Simulation summary

crystal & symmetry & method & result & lab value \\
\hline
ReO3-type CaHfF$_6$ & - & r2SCAN0 & computed E$_g$ 10.82 eV & - \\
CoFeVO4 & Pm & r2SCAN+U & density 5.12 g/cm3; decomposition energy (negative if stable) 20 meV atom⁻¹ & - \\
Ca2TiO2S2 & I4/mmm & DFT (r2SCAN) & net magnetization 0.00 μB/atom & - \\
Ta$_3$Ni$_4$Ga$_5$ intermetallic & No. 215 & r2SCAN+rVV10 & net magnetization 0.00 μB/atom & - \\
CeLu intermetallic & No. 166 & DFT (r2SCAN) & mean atomic volume 28.4 Å3/atom & - \\
CrSeCl & No. 198 & DFT-PBE & mean atomic volume 19.6 Å3/atom & - \\
C$_2$N$_2$SBr$_2$ & No. 11 & r2SCAN+D4 & computed E$_g$^dir 3.25 eV & - \\
gallium aluminum fluoride GaAlF$_4$ & No. 216 & DFT-PBE & net magnetization 0.00 μB/atom & - \\
manganese nickel phosphide MnNi$_2$P$_2$ & No. 115 & r2SCAN+rVV10 & maximum magnetic moment on an individual atom 3.35 μ_B; J$_s$ 0.38 T; Fermi-level spin polarization magnitude 30 %; ferromagnetic stabilization energy relative to the lowest competing magnetic order 65.5 meV per magnetic atom & - \\
Y2ScB4N & P63/mmc & DFT (r2SCAN) & heat of formation -1.00 eV atom⁻¹ & - \\
cadmium sulfide CdS & No. 109 & DFT-PBE & density 5.69 g/cm3; decomposition energy (negative if stable) 322 meV atom⁻¹; E$_{coh}$ per atom 2.24 eV atom⁻¹; electronic density of states at the Fermi level N(E$_F$) 0.02 per eV per atom & CdS (P63mc): density 4.87 g/cm³, cohesive energy 128 kcal/mol, or 2.78 eV per atom \\
lutetium niobium cobalt antimonide LuNbCo$_2$Sb$_2$ & No. 122 & DFT-PBE & mean atomic volume 18.8 Å3/atom & - \\